Computed values

Q: What does rev-vdW-DF2 give for the (001) surface of ZnTi4As4Se (I4/mmm) (7.6 Å film) (remark: doubtful: it includes the strain energy of another functional's geometry)?
A: The surface formation energy is 0.74 J m-2.

Q: What does vdW-DF2 give for a neutral F vacancy (site 1 of 2) in Y2PF3 (Cmmm) (24-atom cell, from the pure elements) (remark: doubtful: it includes the strain energy of another functional's geometry)?
A: The formation energy E_f is 6.44 eV.

Q: What does PBE give for the (100) surface of CsVAs2Te7 (C2) (10.6 Å film)?
A: The workfunction is 4.42 eV.

Task: estimate the r2SCAN result for the point defect V_C⁰ (site 5 of 6) in SnSi5C6 (Cm) (24-atom cell).
Answer: calculated width of the largest electronic gap close to EF 0.253 eV and calculated E_gap (HOMO-LUMO) 0.000 eV

Task: estimate the r2SCAN result for the (100) surface of Os4Cd3Si3 (C2/m) (21.0 Å film).
Answer: surface formation energy 1.27 J m-2

Q: What does PET-MAD-S 1.6 (machine-learned potential) give for the (111) surface of fcc silver (9.6 Å film)?
A: The surface formation energy is 0.92 J m-2.
When Ag (Fm-3m) is measured, the mean surface energy is 1.086 J/m².

Task: estimate the SevenNet-0 (machine-learned potential) result for the point defect O_N (site 3 of 3) in ordered Hf0.25Zr0.75N (Pmmm) (1 in 16).
Answer: substitutional energy -1.22 eV

Task: estimate the vdW-DF-cx result for the (111) surface of Al2Ti (Fm-3m) (7.1 Å film) (remark: doubtful: the cells may differ in a second way, such as a distortion that only some of them made, so their differences needn't come from the stated change).
Answer: workfunction 2.78 eV

Q: What does PBEsol give for the (110) surface of MoGeSi (I4mm) (11.6 Å film)?
A: The workfunction is 4.17 eV.

Task: estimate the PBEsol result for the (100) surface of bismuth arsenide (C2/m) (7.2 Å film).
Answer: surface formation energy 0.28 J m-2

Task: estimate the Stillinger-Weber (force field) result for HgZn7Se7S (Pm).
Answer: bulk modulus B 69 GPa

Task: estimate the mBJ result for Zn2TiSnO6 (R3).
Answer: calculated electronic band gap 3.81 eV

Task: estimate the PBE+D3(BJ) result for TaSnS2Se2 (P3m1).
Answer: D(E) averaged from about 0.4 eV below to about 0.4 eV above EF 0.307 states/eV per atom, G_VRH 27.26 GPa, isotropic Young's modulus in the Voigt–Reuss–Hill (VRH) scheme 67.24 GPa, elastic stiffness c11 134.9 GPa, elastic stiffness c12 33.69 GPa and elastic stiffness c13 13.76 GPa

Task: estimate the r²SCAN+rVV10 result for titanium tribromide (R-3).
Answer: D(E) averaged from about 0.2 eV below to about 0.2 eV above EF 0.713 states/eV per atom, spin polarisation in the vicinity of the Fermi level 100 % and maximum spin magnetic moment on a single atom 0.889 Bohr magnetons

Q: What does LDA give for the (010) surface of marcasite-type OsP2 (Pnnm) (17.7 Å film)?
A: The VBM depth below vacuum is 5.66 eV.

Task: estimate the r2SCAN result for the (001) surface of scheelite-type lead tungstate (I4_1/a) (11.9 Å film).
Answer: electron affinity 3.86 eV

Q: What does PBEsol give for the point defect V_In⁰ in InGaNAs (R3m) (28-atom cell)?
A: The D(E) averaged from about 0.4 eV below to about 0.4 eV above EF is 0.218 states/eV per atom.

Q: What does LDA give for the point defect V_Ga⁰ (site 2 of 4) in Ga4Al2N5P (P3m1) (36-atom cell)?
A: The D(E) averaged from about 0.4 eV below to about 0.4 eV above EF is 0.166 states/eV per atom.

Q: What does rev-vdW-DF2 give for WC-type niobium nitride?
A: The D(E) averaged from about 0.4 eV below to about 0.4 eV above EF is 0.126 states/eV per atom.

Task: estimate the PBEsol result for ordered CdS0.25Se0.25Te0.5 (Pmm2).
Answer: bulk modulus B 48 GPa

Task: estimate the PBE result for the point defect V_N⁰ (next to 1 Ga and 3 In) in ordered In0.5Ga0.5N (P3m1) (36-atom cell, from the pure elements).
Answer: formation energy E_f 1.26 eV

Q: What does r²SCAN+D3(BJ) give for 1T-platinum disulfide (P-3m1)?
A: The unit-cell edge length a is 3.552 Å, the c-axis length is 5.090 Å, the density is 7.742 g cm⁻³, the average nearest-neighbor distance ⟨dNN⟩ is 2.387 Å and the average distance from S to its 3 nearest neighbors is 2.387 Å.
In the lab, it shows a = 3.537 Å (CdI2 type) and a density of 7.66 g/cm³ (298 K).

Task: estimate the PBE+D3(BJ) result for ZrV2O6H2 (P-3m1).
Answer: mean atomic volume 14.6 A^3/atom

Task: estimate the PBEsol result for B2 ScAl (Pm-3m).
Answer: D(E) averaged from about 0.4 eV below to about 0.4 eV above EF 0.490 states/eV per atom

Q: What does PBEsol give for the point defect V_As⁰ in ordered AlP0.5As0.5 (R3m) (under +1.2% of biaxial strain in the (0001) plane ({111} on the underlying cubic axes), 52-atom cell)?
A: The total spin moment ms of the cell is 1 Bohr magnetons and the maximum spin magnetic moment on a single atom is 0.106 Bohr magnetons.

Task: estimate the PBEsol result for the point defect Ta_Mo in ordered W0.5Mo0.5O3 (P4cc) (1 in 4).
Answer: c-axis length 7.942 Å and average distance from the impurity site to the 5 nearest atoms 1.922 Å

Q: What does PBEsol give for the point defect Cd_Ga (site 3 of 5) in Ga5AlAs4Sb2 (P1) (1 in 10) (remark: doubtful)?
A: The substitutional energy is 0.93 eV.

Task: estimate the PBE result for the point defect N_i⁰ in Hf4CN3 (Pm-3m) (32-atom cell).
Answer: D(E) averaged from about 0.4 eV below to about 0.4 eV above EF 0.260 states/eV per atom

Q: What does PBEsol give for the point defect Sc_Ti in TiVFe2 (P4/mmm) (under +1% of biaxial strain in the (001) plane, 25% Sc)?
A: The unit-cell edge length a is 2.893 Å, the c-axis length is 5.807 Å, the average distance from the impurity site to the 8 nearest atoms is 2.588 Å and the change in average atomic volume is 1.226 %.

Q: What does PBE0 give for Li4AgF5 (C2/m)?
A: The calculated width of the largest electronic gap close to EF is 5.497 eV and the calculated E_gap (HOMO-LUMO) is 5.497 eV.

Task: estimate the r2SCAN result for the point defect N_O (next to 2 Sn) in Ba3Ti2SnO9 (Cmm2) (5.56% N).
Answer: total spin moment ms of the cell 1 Bohr magnetons and maximum spin magnetic moment on a single atom 0.579 Bohr magnetons

Q: What does PBE give for the (100) surface of Ca3Hg2 (P4/mbm) (16.7 Å film)?
A: The workfunction is 2.98 eV.